DFT results

Within DFT (LDA), Ga2AgRh2 (P4/mbm) is found to have a N(E) within ~0.2 eV of EF of 0.381 states/eV per atom. Within r2SCAN+SOC, TaWS2Se2 (Cm) is found to have a N(E) within ~0.2 eV of EF of 0.410 states/eV per atom.